Calculated properties

## cubic AgBC4P4 (P-43m, no. 215)
PET-MAD-S 1.6 (machine-learned potential) results
energy of formation: 0.98 eV/atom

## ZrAu2Al2 (P4/nmm)
GGA-PBEsol results
remark: without LO-TO splitting
top optical phonon: 421 cm-1

## stannite-type copper cobalt tin selenide, vanadium-on-Sn substitution, 1 in 4
N12 results
substitution energy: 0.26 eV

## orthorhombic C6Ta5Zr(010) surface (Cmmm, no. 65), 13.4 Å film
r²SCAN results
density of states within about 0.2 eV of the Fermi level: 0.290 states/eV per atom

## cubic SnO2 (tin dioxide) (Fd-3m, no. 227)
LAK results
remark: doubtful: it includes the strain energy of another functional's geometry
energy of formation: -1.74 eV/atom
experiment: SnO2 (P42/mnm): formation enthalpy = -577.6 kJ/mol (298 K)

## La2Ti2SiO9 (C2/m), Sn substituting for Ti (site 1 of 2), 1 in 4
HSE06 results
calculated widest gap near the Fermi level: 4.840 eV
calculated gap between filled and empty levels: 4.840 eV

## monoclinic CaO8Sr2V2 (Cm, no. 8)
mBJ results
remark: doubtful
hole mass (harmonic mean over directions): 2.946 m_e

## tetragonal As2Ga4NSb(100) surface (I-42m, no. 121), 13.8 Å film
r²SCAN+D3(BJ)-ATM results
work function: 4.89 eV

## orthorhombic MgSc3Zn(010) surface (Cmcm, no. 63), 9.5 Å film
r²SCAN results
surface energy: 1.35 J/m2

## hexagonal AlHPRb (P6_3mc, no. 186)
HSE06 results
calculated smallest direct gap: 3.460 eV

## tetragonal CuNi2Ti(110) surface (P4/mmm, no. 123), 10.7 Å film
HSE12 results
work function: 4.56 eV

## triclinic AgO6V2(100) surface (P-1, no. 2), 3.5 Å film
r²SCAN results
remark: doubtful: it includes the strain energy of another functional's geometry
surface energy: 0.35 J/m2